- YPt5 (space group P6/mmm): r2SCAN ρ0 × λ (∥ c) 6.587 10⁻¹⁶ Ω m²
- LaRu2Ge2 (space group I4/mmm): r2SCAN ρ0 × λ (∥ c) 10.42 10⁻¹⁶ Ω m²